Calculated properties

| Formula | System | Method | Remark | Result |
|---|---|---|---|---|
| gas-phase reaction TiF4 → TiF3 + F | - | rev-vdW-DF2//PBE0-D3(BJ) | - | reaction enthalpy at 298 K 608.6 kJ mol⁻¹ |
| oxidative addition CuCl(g) + HCl(g) → CuHCl2(g) | - | PBE0-D3(BJ)//ωB97X-D3(BJ) | the same calculation in ωB97M-V missed its lab check on transition metals' reaction enthalpies; a species has a lower, rearranged form; a species is a high-lying triplet, not what would really form | enthalpy of reaction at 298 K 158.1 kJ mol⁻¹ |
| the gas-phase reaction TaF4(NMe2) → TaHF4 + MeN=CH2 | - | ωB97M(2)//PBE0-D3(BJ) | not checked against measurements | reaction enthalpy at 298 K 221.2 kJ mol⁻¹ |
| the gas-phase oxidative addition Ir(MeCp) + CH3CH2I → Ir(C2H5)(MeCp)I | - | PW6B95-D3(BJ)//ωB97X-D3(BJ) | the same calculation in ωB97M-V missed its lab check on transition metals' reaction enthalpies; strong spin-orbit coupling is left out | enthalpy of reaction at 298 K -383.8 kJ mol⁻¹ |
| the gas-phase reaction Al(iPr-amd)(CH3)2 → Al(CH3CH(CH3)NC(CH3)NCHCH3)(CH3)2 + CH3 | iPr-amd: N,N'-diisopropylacetamidinate | r²SCAN+rVV10//PBE0-D3(BJ) | not checked against measurements | reaction enthalpy at 298 K 284.0 kJ mol⁻¹ |
| the gas-phase reaction HfCpCl3 + Si(OH)(CH3)(OSiH3)2 → Hf(OSi(CH3)(OSiH3)2)CpCl2 + HCl | second reactant: a molecular model of a silanol beside a methyl; surface modeled: a low-k organosilicate | PW6B95-D3(BJ)//ωB97X-D3(BJ) | not checked against measurements | enthalpy of reaction at 298 K -14.7 kJ mol⁻¹ |
| gas-phase reaction Ir(hfac)(chd) + NH3 → Ir(NH2)(chd) + Hhfac | chd: 1,3-cyclohexadiene, hfac: hexafluoroacetylacetonato | r²SCAN-D4//PBE0-D3(BJ) | not checked against measurements | reaction enthalpy at 298 K 122.6 kJ mol⁻¹ |
| homogeneous gas reaction InF$_3$ + H → InF$_2$ + HF (abstraction by H) | - | ωB97M-V//ωB97X-D3(BJ) | - | enthalpy of reaction at 298 K -137.4 kJ mol⁻¹; Gibbs free energy change for the reaction at 100 °C and 1 bar -152.9 kJ mol⁻¹; Gibbs free energy change for the reaction at 200 °C and 1 bar -156.8 kJ mol⁻¹; Gibbs free energy change for the reaction at 300 °C and 1 bar -160.6 kJ mol⁻¹; Gibbs free energy change for the reaction at 400 °C and 1 bar -164.1 kJ mol⁻¹ |
| gas-phase reaction RuCp2 + Si(OH)(NH2)3 → Ru(OSi(NH2)3)Cp + CpH | second reactant: a molecular model of a silanol on nitride; surface modeled: silicon nitride | PBE0-D3(BJ)//ωB97X-D3(BJ) | not checked against measurements; the new group bends back onto the metal, which a surface may not allow | enthalpy of reaction at 298 K 204.1 kJ mol⁻¹ |
| addition channel of the gas-phase RuOF$_4$ + BH$_3$ reaction leading to RuH(BH$_2$O)F$_4$ | - | r²SCAN-D4//ωB97X-D3(BJ) (ωB97X-V for some structures) | not checked against measurements; spin-contaminated; a species has a lower, rearranged form | enthalpy of reaction at 298 K -159.0 kJ mol⁻¹ |
| protolysis reaction MoF$_6$(g) + HN(CH$_3$)$_2$(g) → Mo(N(CH$_3$)$_2$)F$_5$(g) + HF(g) | - | r²SCAN-D4//ωB97X-D3(BJ) | the same calculation in ωB97M-V missed its lab check on transition metals' reaction enthalpies | enthalpy of reaction at 298 K -6.3 kJ mol⁻¹ |
| gas-phase reaction HN(CH3)2 + Si(O)(OSiH3)2 → Si(OH)(OSiH3)2(N(CH3)2) | second reactant: a molecular model of a silanone, which is an Si=O; surface modeled: silica | PBE0-D3(BJ)//ωB97X-D3(BJ) | not checked against measurements | enthalpy of reaction at 298 K -261.5 kJ mol⁻¹ |